Q: What does r2SCAN give for In3Mg5K2 (space group #139)?
A: The heat of formation is -0.14 eV per atom.

Q: What does r2SCAN+rVV10 give for TaMo5 (space group C2/m)?
A: The heat of formation is -0.10 eV per atom.

Task: estimate the r2SCAN+rVV10 result for IrSbS (space group #29).
Answer: heat of formation -0.60 eV per atom

Q: What does r2SCAN+U give for SnTiO4 (space group #65)?
A: The heat of formation is -2.62 eV per atom.